formula	space group	case	method	remark	result
sapphire (aluminium oxide)	-	C atom occupying an Al lattice site, charge 0, spin 1/2, about C3 symmetry, nucleus: Al with 6 O at 1.86 to 1.96 Å, 5.72 Å from the atom with the most spin, mean of 3 alike	HSE06 hybrid DFT	the isotropic part lacks core polarization	principal ²⁷Al hyperfine coupling of smallest magnitude 1.86 MHz; intermediate-magnitude principal value of the ²⁷Al hyperfine tensor 1.87 MHz; largest-magnitude principal value of the ²⁷Al hyperfine tensor 2.50 MHz
pristine NiAl(110)	-	N atom (in C6H18N3Si; bonded to 2 C and Si) of reacted SiH(NMe2)3 (split into C6H18N3Si (on Al and Ni) and H (on Ni)), surface coverage 1.08 nm⁻²	r²SCAN ΔSCF on r²SCAN+rVV10 geometries	its lab check passed, but had no case like this; other products may be lower; the hole is probably overscreened in this small cell	nitrogen 1s electron binding energy below the Fermi level after calibration against a single experimental peak 398.83 eV
quartz (silicon dioxide)	P3<sub>2</sub>21	Au in an interstitial position, in the lowest-energy configuration along its migration path	r2SCAN meta-GGA	a rival form or path lies close; not checked against measurements	P<sub>min</sub> (q = +1, E<sub>F</sub> at VBM), lowest principal value of the elastic dipole tensor P<sub>ij</sub> (P > 0 for expansion) 3.0 eV; P<sub>2</sub> (principal elastic dipole components ordered P<sub>1</sub> ≤ P<sub>2</sub> ≤ P<sub>3</sub>, positive = expansive), q = +1, E<sub>F</sub> = E<sub>VBM</sub> 3.7 eV; elastic dipole tensor, max. principal value (q = +1, E<sub>F</sub> at VBM, > 0 for expansion) 7.2 eV
a shorted capacitor of wurtzite Al0.67Sc0.33N (0001) between Pt(111) electrodes	-	8 cation planes thick, ordered alloy with zigzag chains of the rarer cation, fcc Pt strained to fit the film, abrupt single-domain model, with 1/3 N removed for each outermost cation at its top interface, at the bottom electrode	r²SCAN+rVV10	this method missed its lab check; includes any change in the interface's bonding	electron barrier with polarization pointing away from the electrode minus that with it pointing toward the electrode -0.58 eV; change in electron barrier height on polarisation reversal (away from the electrode minus towards it, rescaled to a thick film) -0.60 eV; λ<sub>eff</sub> -0.025 Å
bixbyite indium sesquioxide	-	Cr atom occupying an In lattice site, charge +1, spin 1, on the In site with 6 O at a mean 2.19 Å, about C2 symmetry, nucleus: In with 6 O at 2.13 to 2.26 Å, 3.33 Å from the atom with the most spin, mean of 2 alike	HSE06 hybrid DFT	-	local spin population from Voronoi analysis 0.005 electrons; s-orbital spin population in the atom's PAW sphere 0.003 electrons; site-projected net spin of p character (PAW sphere) 0.003 electrons
pristine RuAl(110)	-	C atom (bonded to 3 C and Ru; one of 3 alike) of intact adsorbed (2,4-dimethylpentadienyl)(ethylcyclopentadienyl)ruthenium, surface coverage 1.00 nm⁻²	PBEsol ΔSCF on r²SCAN+rVV10 geometries	its lab check passed, but had no case like this; partly dissociated, with a bond stretched by over 18%	carbon 1s electron binding energy below the Fermi level after calibration against a single experimental peak 284.55 eV
interstitial C at the Σ3 (111)[1-10] symmetric tilt grain boundary in fluorite NiSi2	-	one solute atom per 0.88 nm²	r2SCAN meta-GGA	not checked against measurements	Rice-Wang change in work of separation per solute atom, solute at its most stable site on either fracture surface (negative if embrittling) -0.22 eV; ΔW<sub>sep</sub> per unit area with the solute on its preferred fracture surface, at the most stable site -0.04 J m⁻²; solute segregation energy to the free surface of NiSi<sub>2</sub>, interstitial bulk reference, most favourable site on either fracture surface (negative favours segregation) -1.34 eV
gas-phase reaction Hf(NMe2)3(OCH2CF3) → Hf(NMe2)3 + OCH2CF3	-	-	a collision-limit estimate on r²SCAN-D4//PBE0-D3(BJ)	not checked against measurements	upper bound on log10(k∞/s⁻¹) at 200 °C -35.2; upper bound on log10(k∞/s⁻¹) at 300 °C -25.5; upper bound on log10(k∞/s⁻¹) at 400 °C -18.7
reaction Mo(NH)* → Mo* + NH* on Mo/N-terminated β-Mo2N(001)	-	-	rev-vdW-DF2	the saddle has no imaginary mode on a rigid slab; the barrier may be too low, as DFT didn't follow the whole path	breaking Mo-N bond distance at the TS 2.84 Å; net adsorbate charge at the transition state from Bader analysis -0.59 e; ZPE correction to the forward barrier 0.00 eV
4H-SiC	P63mc	Ge on Si's site next to interstitial H, 4H polytype, charge +1, Cs symmetry, local vibrational mode: the 2nd highest of 2, a bend or wag of H across its bond to C	r2SCAN meta-GGA	-	Δω<sub>harm</sub> (²⁸Si→³⁰Si, one Si at 1.78 Å from defect H) -3.3 1/cm
WSi<sub>2</sub> (C11b) (411) twin boundary	-	-	LAK + Landauer transport	the same calculation in r2SCAN missed its lab check on pure metals' clean boundaries; sensitive to the cell, as the crystal has few channels	specific resistance (resistance × area) 26.7 fΩ m²; electron reflection coefficient R (mean) 77.6 %; G/A (Landauer) 0.02903 ×10¹⁵ S/m²
interstitial hydrogen near the Si(001)/SiO<sub>2</sub> interface (model 2)	-	0.4 Å on the Si side of interface 2, coordinated by 2 Si at charge +1 and by 1 Si at charge -1	HSE06 hybrid DFT	one site in one model; shallow levels aren't counted; its depth differs with its charge	stable charge state at the Si VBM 1 e; q at E<sub>F</sub> = E<sub>CBM</sub> of Si -1 e